compound & case & functional & remark & result \\
\hline
a-InGaZnO4 & O atom (bonded to 1 In, 1 Ga and 1 Zn at 1.84 to 2.15 Å), quenched, defect-free, sample ID 1 & LAK on r2SCAN geometries & such values missed their lab check; a learned potential made the glass & electric quadrupole coupling constant C_Q of the O-17 nucleus 4.47 MHz \\
a-SiO2 with a surface OH coverage of 4.1 per nm² & bis(cyclopentadienyl)cobalt adsorbed on a full inhibitor layer of acetic acid (bound by AcOH + OH* → C2H3O2* + H2O; 3.4 per nm²), less one molecule per cell,, surface cell area 1.45 nm², p = 10 Pa & transition-state theory on r2SCAN+rVV10 & not checked against measurements; one patch of a glass that a learned potential made; the slab has a lower form; with estimated vibrations & log10 θ_mol,eq (fractional, non-reactive) at 250 °C -7.2 \\